DFT results

Calculations on Rb2NaAl3F12 (space group P21/m) with r2SCAN yield a CBM effective mass of 0.54 m_0.
Calculations on Cu3VO4 (space group I-42m) with r2SCAN yield a CBM effective mass of 0.61 m_0.
Calculations on MnIn(BF4)F2 (space group C2) with r2SCAN+U yield a CBM effective mass of 0.79 m_0.
With r2SCAN+rVV10, we obtain for C3H9BF3P (space group P21/m) a CBM effective mass of 1.60 m_0.
With r2SCAN, we obtain for LiSrRhH6 (space group F-43m) a CBM effective mass of 0.54 m_0.
Calculations on Hg3MoTe2F6 (space group C2/m) with r2SCAN+U+rVV10 yield a CBM effective mass of 0.92 m_0.
With r2SCAN+rVV10, we obtain for C9H7ClN2 (space group P-1) a CBM effective mass of 4.70 m_0.
With r2SCAN, we obtain for SrAl3CmO7 (space group Cmm2) a CBM effective mass of 0.48 m_0.